Simulation summary

Calculations on In2Al2BP5 in Cm (-1.2% biaxial strain in the (010) plane) with HSE06 yield a lattice parameter a of 12.47 Å, a lattice constant b of 3.845 Å, a unit-cell parameter c of 9.393 Å, a density of 3.753 g/cc, a mean nearest-neighbor separation of 2.239 Å and a shortest B nearest-neighbour distance of 1.965 Å.